Crystal; Symmetry; Case; Theory; Cleaving energy [J/m2]
monoclinic Ga₄Te₂SeS; No. 6; ultrathin sheet, 1 layer; PBE+D3(BJ); 0.30
monoclinic W₂MoS₆; No. 8; ultrathin sheet, 1 layer; MACE-MPA-0+D3(BJ) (machine-learned potential); 0.54